Task: estimate the r²SCAN+U+rVV10 result for ordered Ba4Mg0.5Cd0.5ScRuMoO12 in Pmm2, No. 25.
Answer: heat of formation -2.79 eV per atom

Q: What does optB86b-vdW give for Br1 Cl6 Sb1 in C2/m, No. 12?
A: The heat of formation is -0.64 eV per atom.

Task: estimate the r²SCAN+rVV10 result for Ga2 O5 Se1 in Pbcm, No. 57.
Answer: heat of formation -1.54 eV per atom

Q: What does r2SCAN give for Ga2 Ge1 Ni3 in Pnma, No. 62?
A: The heat of formation is -0.34 eV per atom.

Q: What does r²SCAN+rVV10 give for Ag1 Si2 Te4 in P2/c, No. 13 (non-spin-polarized)?
A: The heat of formation is -0.07 eV per atom.

Task: estimate the r2SCAN result for ZnGa2TiO6 in Cm.
Answer: heat of formation -2.37 eV per atom

Q: What does r2SCAN give for B2 Pd3 in Pmn21, No. 31?
A: The heat of formation is -0.21 eV per atom.

Q: What does r2SCAN give for Cu5 F1 O4 in P1, No. 1?
A: The heat of formation is -0.86 eV per atom.